{"formula": "thermal ALD of Ru on Ru(101̄5) using Ru(p-cymene)(CHD) and CH₃OH", "case": "doses: 10 Pa for 2 s then 100 Pa for 10 s, with 5 s purges, chd: 1,3-cyclohexadiene, cymene: p-cymene", "xc": "a mean-field microkinetic model on optB88-vdW//rev-vdW-DF2 (worse than guessing on published processes)", "remark": "this model missed its lab check; every site acts as a step edge in the model; the precursor already loosens a ligand as it lands; the model has no sink for the precursor's carbon, so any that stays limits growth; self-limited growth, with solid C favoured; not yet steady; growth that counts as self-limited may still rise with the dose", "net Ru growth per cycle (300 °C) [atoms/nm²]": 1.8}